{"compound": "BaCaZn2Cd2", "space_group": "P-3m1", "method": "DFT (PBEsol)", "lowest Γ-point phonon frequency excluding acoustic modes (imaginary reported as negative) [cm-1]": 57.85}
{"compound": "Hf2NS", "space_group": "P6_3/mmc", "method": "SevenNet-0 (machine-learned potential)", "lowest Γ-point phonon frequency excluding acoustic modes (imaginary reported as negative) [cm-1]": 39.75}
{"compound": "BaCaAg2AsP", "space_group": "C2/m", "method": "MACE-MPA-0 (machine-learned potential)", "lowest Γ-point phonon frequency excluding acoustic modes (imaginary reported as negative) [cm-1]": 51.07}
{"compound": "SnSbSe3", "space_group": "R-3", "method": "rVV10", "lowest Γ-point phonon frequency excluding acoustic modes (imaginary reported as negative) [cm-1]": 29.93}
{"compound": "Y3Zn2Si", "space_group": "P4/mmm", "method": "DFT (PBEsol)", "lowest Γ-point phonon frequency excluding acoustic modes (imaginary reported as negative) [cm-1]": 70.42}
{"compound": "TiNbMn2", "space_group": "P4/mmm", "method": "r2SCAN meta-GGA", "lowest Γ-point phonon frequency excluding acoustic modes (imaginary reported as negative) [cm-1]": 130.3}
{"compound": "Hg2Ag3", "space_group": "C2/m", "system": "cell parameters taken from Au2Ag3", "method": "DFT (PBEsol)", "lowest Γ-point phonon frequency excluding acoustic modes (imaginary reported as negative) [cm-1]": 80.66}
{"compound": "wolframite-type gallium tantalate", "system": "(001) plane strained biaxially by -2.4%", "method": "DFT (PBEsol)", "lowest Γ-point phonon frequency excluding acoustic modes (imaginary reported as negative) [cm-1]": 114.2}
{"compound": "Nb7Cu", "space_group": "P4/mmm", "system": "cell parameters taken from Nb7Au", "method": "HSE06 hybrid DFT", "lowest Γ-point phonon frequency excluding acoustic modes (imaginary reported as negative) [cm-1]": 75.13}
{"compound": "SrCu2F6", "space_group": "P-31m", "method": "PET-OMat-S (machine-learned potential)", "lowest Γ-point phonon frequency excluding acoustic modes (imaginary reported as negative) [cm-1]": -219.2}
{"compound": "Zr3In", "space_group": "P6_3/mmc", "method": "HSE06 hybrid DFT", "lowest Γ-point phonon frequency excluding acoustic modes (imaginary reported as negative) [cm-1]": 101.3}
{"compound": "YZr2Cu", "space_group": "P4mm", "method": "HSE06 hybrid DFT", "lowest Γ-point phonon frequency excluding acoustic modes (imaginary reported as negative) [cm-1]": 86.14}
{"compound": "HfTi2S6", "space_group": "P-31m", "system": "(0001) plane strained biaxially by -1.5%", "method": "vdW-DF-cx", "lowest Γ-point phonon frequency excluding acoustic modes (imaginary reported as negative) [cm-1]": 76.96}
{"compound": "AuGaTe2", "space_group": "I-42d", "method": "AM05", "lowest Γ-point phonon frequency excluding acoustic modes (imaginary reported as negative) [cm-1]": 20.97}
{"compound": "Ir2PtNi", "space_group": "I-4m2", "system": "(001) plane strained biaxially by +1.5%", "method": "HSEsol", "lowest Γ-point phonon frequency excluding acoustic modes (imaginary reported as negative) [cm-1]": 145.7}
{"compound": "stannite copper manganese tin sulfide", "space_group": "I-42m", "system": "(110) plane strained biaxially by +1.5%", "method": "r2SCAN meta-GGA", "lowest Γ-point phonon frequency excluding acoustic modes (imaginary reported as negative) [cm-1]": 72.34}
{"compound": "AuSn2Sb", "space_group": "R-3m", "system": "(0001) plane strained biaxially by +2%", "method": "PET-OMAD-S (machine-learned potential)", "lowest Γ-point phonon frequency excluding acoustic modes (imaginary reported as negative) [cm-1]": 65.41}
{"compound": "Al2Ga2SbAs3", "space_group": "Pmm2", "system": "(001) plane strained biaxially by +0.75%", "method": "HSE06 hybrid DFT", "lowest Γ-point phonon frequency excluding acoustic modes (imaginary reported as negative) [cm-1]": 60.90}
{"compound": "BeAg2GeTe3Se", "space_group": "P1", "system": "(001) plane strained biaxially by -1.5%", "method": "PET-OMAD-S (machine-learned potential)", "lowest Γ-point phonon frequency excluding acoustic modes (imaginary reported as negative) [cm-1]": 27.35}
{"compound": "InPO2", "space_group": "R-3m", "method": "r2SCAN meta-GGA", "lowest Γ-point phonon frequency excluding acoustic modes (imaginary reported as negative) [cm-1]": -333.4}
{"compound": "CdHgSe2", "space_group": "Cm", "method": "PET-MAD-S 1.6+D3(BJ) (machine-learned potential)", "lowest Γ-point phonon frequency excluding acoustic modes (imaginary reported as negative) [cm-1]": 22.27}
{"compound": "Rb4ClBr3", "space_group": "Pm-3m", "system": "uniaxially strained by -2.4% along [110]", "method": "BEEF-vdW", "lowest Γ-point phonon frequency excluding acoustic modes (imaginary reported as negative) [cm-1]": 28.15}
{"compound": "LaNaOTe", "space_group": "P4/nmm", "method": "DFT (PBEsol)", "lowest Γ-point phonon frequency excluding acoustic modes (imaginary reported as negative) [cm-1]": 60.59, "mean high-frequency relative permittivity": 6.285, "orientationally averaged refractive index in the long-wavelength limit": 2.507, "refractive index difference n_e − n_o": -0.116}
{"compound": "WRu3Si4", "space_group": "R3", "system": "[11-20]–[1-100] shear strain: +0.75%", "method": "DFT (PBEsol)", "lowest Γ-point phonon frequency excluding acoustic modes (imaginary reported as negative) [cm-1]": 137.8}
{"compound": "LaTiC", "space_group": "Pmmn", "method": "PET-OMat-S (machine-learned potential)", "lowest Γ-point phonon frequency excluding acoustic modes (imaginary reported as negative) [cm-1]": 86.15}
{"compound": "SrAu2In", "space_group": "R-3m", "method": "SevenNet-0 (machine-learned potential)", "lowest Γ-point phonon frequency excluding acoustic modes (imaginary reported as negative) [cm-1]": 43.96}
{"compound": "TaRu5Al4", "space_group": "P4/mmm", "method": "PET-MAD-S 1.6 (machine-learned potential)", "lowest Γ-point phonon frequency excluding acoustic modes (imaginary reported as negative) [cm-1]": 67.89}
{"compound": "Ba2Ag2SeTeF2", "space_group": "P4mm", "system": "+1.5% biaxial strain in the (100) plane", "method": "PET-MAD-S 1.6 (machine-learned potential)", "lowest Γ-point phonon frequency excluding acoustic modes (imaginary reported as negative) [cm-1]": 48.20}
{"compound": "ferroelectric LiNbO3", "space_group": "R3c", "system": "+2% biaxial strain in the (0001) plane", "method": "r2SCAN meta-GGA", "lowest Γ-point phonon frequency excluding acoustic modes (imaginary reported as negative) [cm-1]": 145.6, "mean high-frequency relative permittivity": 4.859, "orientationally averaged refractive index in the long-wavelength limit": 2.204, "refractive index difference n_e − n_o": -0.088, "observed": "unstrained LiNbO3 (R3c): electronic permittivity 4.5 (single crystal, at 1060 nm, square of refractive index at 1.06 um), refractive index 2.272 (single crystal, at 700 nm), size of the birefringence 0.0898 (single crystal, at 650 nm)"}
{"compound": "MnHfN2", "space_group": "P3m1", "system": "on the lattice of ZnHfN2", "method": "r2SCAN meta-GGA", "lowest Γ-point phonon frequency excluding acoustic modes (imaginary reported as negative) [cm-1]": 105.9}
{"compound": "MgCdHgZnS4", "space_group": "Pm", "method": "HSE06 hybrid DFT", "lowest Γ-point phonon frequency excluding acoustic modes (imaginary reported as negative) [cm-1]": 36.72}
{"compound": "silica (SiO2)", "space_group": "I4_1/amd", "method": "r2SCAN meta-GGA", "lowest Γ-point phonon frequency excluding acoustic modes (imaginary reported as negative) [cm-1]": 355.3}